Computed values

amorphous ternary oxide containing gallium and zinc in a mole ratio of 1 to 1, H atom (of a hydroxyl; nearest O at 0.970 and 2.51 Å; its O has Ga at 1.95 Å (which has 3 O), Zn at 2.05 Å (4 O)) at interstitial H (charge -1; as a hydroxyl; nearest metals Ga at 2.5 Å, Zn at 2.6 Å, Zn at 2.7 Å, Ga at 2.7 Å and Ga at 3.6 Å) by HSE06 on r2SCAN geometries (remark: such values missed their lab check, which had only other elements; a learned potential made the glass; metals trap two of the electrons; includes a lasting rearrangement of the glass) => electric quadrupole coupling constant C_Q of the ²H nucleus 0.291 MHz, quadrupole asymmetry parameter η 0.05
amorphous oxide with a metal composition of In:Ga:Zn = 1:2:1, H atom (of a hydroxyl; nearest O at 1.001 and 1.65 Å; its O has Ga at 1.89 Å (which has 5 O), Ga at 2.05 Å (5 O)) at interstitial H (charge +1; as a hydroxyl; nearest metals Ga at 2.4 Å, Ga at 2.4 Å, Zn at 2.6 Å, Zn at 2.7 Å and In at 2.8 Å) by HSE06 on r2SCAN geometries (remark: such values missed their lab check, which had only other elements; a learned potential made the glass) => electric quadrupole coupling constant C_Q of the ²H nucleus 0.188 MHz, quadrupole asymmetry parameter η 0.09